Simulation summary

With DFT-r2SCAN, we obtain for an O atom (bonded to 1 In and 2 Ga; to 2 Ga and 1 Zn without the defect; 2.66 Å from the defect) at interstitial H (charge +1; as a hydroxyl; nearest metals Ga at 2.4 Å, Zn at 2.4 Å, Zn at 2.6 Å, Zn at 2.9 Å and Zn at 3.2 Å) in amorphous InGaZnO$_{4}$ cooled from the melt at 270 K/ps (remark: such values missed their lab check; a learned potential made the glass) a ¹⁷O quadrupolar coupling constant C_Q of 4.94 MHz and an EFG tensor asymmetry of 0.46. With LAK on r2SCAN geometries, we obtain for an O atom (bonded to 3 In and 1 Zn; 3.48 Å from the defect) at an O vacancy holding two H (charge 0; as two H on metals; the missing O was bonded to 2 In and 2 Zn; nearest metals In at 2.2 Å, In at 2.2 Å, Zn at 2.6 Å, Zn at 3.1 Å and In at 3.7 Å) in amorphous In-Ga-Zn-O (In:Ga:Zn = 2:1:2) (remark: such values missed their lab check; a learned potential made the glass) a ¹⁷O quadrupolar coupling constant C_Q of -2.56 MHz. Calculations on an O atom (bonded to 2 In and 1 Ga; 2.04 Å from the defect) at interstitial H (charge -1; as a hydroxyl; nearest metals Ga at 2.4 Å, In at 2.5 Å, In at 2.6 Å, Zn at 2.7 Å and In at 3.0 Å) in amorphous In-Ga-Zn-O (In:Ga:Zn = 2:1:1) with DFT-r2SCAN (remark: such values missed their lab check; a learned potential made the glass; it may ionize in a larger cell; metals trap two of the electrons, and in HSE06 such forms are almost never as stable as charge +1) yield a ¹⁷O quadrupolar coupling constant C_Q of 4.94 MHz and an EFG tensor asymmetry of 0.41. With DFT-r2SCAN, we obtain for an O atom (bonded to 2 In and 1 Zn; 3.97 Å from the defect) at an O vacancy holding one H (charge +1; as H on metal; the missing O was bonded to 1 In and 3 Zn; nearest metals Zn at 1.7 Å, In at 2.2 Å, Zn at 2.4 Å, Zn at 2.5 Å and In at 3.3 Å) in amorphous indium zinc oxide with an atomic In:Zn ratio of 1:1 (remark: such values missed their lab check; a learned potential made the glass; the sign means little, as η is near 1) a ¹⁷O quadrupolar coupling constant C_Q of 3.67 MHz and an EFG tensor asymmetry of 0.97.